Calculated properties

formula & symmetry & case & theory & result \\
\hline
Ni2AuSn4 & R-3m & (11-20) surface, 6.3 Å film & r2SCAN+rVV10 & surface energy per unit area 1.11 J m⁻² \\
CoTi$_3$ & Imm2 & - & r2SCAN-L & density of states N(E) averaged over approximately E$_F$ ± 0.2 eV 1.132 states/eV per atom; mean carrier speed at the Fermi energy 1.699 10⁵ m/s \\